DFT results

compound  theory  remark  molybdenum-nitrogen distance in the activated complex (bond being broken) [Å]  magnitude of the imaginary vibrational wavenumber at the saddle point, slab kept rigid [cm^-1]  transition-state net Bader charge of the adsorbate [e]  zero-point energy correction to the forward activation energy [eV]
reaction Mo((CH3)3CN)(N(CH3)2)2* → Mo(N(CH3)2)2* + (CH3)3CN* on Mo/N-terminated β-Mo2N(001)  rev-vdW-DF2  the program warned about an electronic state; the barrier may be too low, as DFT didn't follow the whole path  2.72  87  -1.01  0.01